Crystal; Symmetry; System; Functional; Remark; Result
Hf2NbTe6; -; neutral missing Te atom (V_Te) (next to 1 Hf and 2 Nb) in a sheet, simulation box of 27 atoms; r2SCAN+D3(BJ)-ATM; doubtful: the result may have an error that comes from the set-up or the analysis; work function 4.73 eV
HfSiC2(010); No. 26; film thickness 12.4 Å; hybrid DFT (HSE06); -; ionization potential 3.96 eV
SrAg6As2; No. 123; neutral missing Sr atom (V_Sr), simulation box of 36 atoms; DFT (PBEsol); -; density of states N(E) averaged over approximately EF ± 0.4 eV 0.333 states/eV per atom
Y2HfIr3; No. 123; Pt-for-Ir substitution (Pt_Ir) (12-fold site), 1 of 27 replaced; OFR2; doubtful: it includes the strain energy of another functional's geometry; energy of substitution -0.60 eV